DFT results

According to PBE, Ni<sub>2</sub>PSiTa<sub>2</sub> (Pmc2<sub>1</sub>, No. 26) has a total magnetic moment per atom of 0.00 μB/atom.
According to HSE06, zircon-type CeO<sub>4</sub>Si has a calculated energy gap of 3.33 eV.
At the r2SCAN level, URhC2 (Pmmn) shows a mass density of 11.94 g/cm3, a formation energy with respect to competing phases of 186 meV/atom, a cohesive energy of 6.71 eV/atom and an electronic density of states at the Fermi level N(E<sub>F</sub>) of 0.52 per eV per atom.
At the PBE level, BaCl<sub>2</sub>CsI (Pnma, No. 62) shows a calculated E<sub>g</sub>^dir of 4.27 eV.
According to r2SCAN+rVV10, GeMg<sub>3</sub>P<sub>4</sub>Rb<sub>2</sub> (C222, No. 21) has an E<sub>f</sub> of -0.65 eV/atom.
At the HSE06 level, Y3PS3 (R3c) shows a calculated E<sub>g</sub>^dir of 1.57 eV.
At the r2SCAN level, Cs<sub>2</sub>GeSe<sub>4</sub> (C2/m, No. 12) shows a total magnetic moment per atom of 0.00 μB/atom.
At the r2SCAN level, NaOH·3H<sub>2</sub>O (Pc, No. 7) shows an E<sub>f</sub> of -1.14 eV/atom.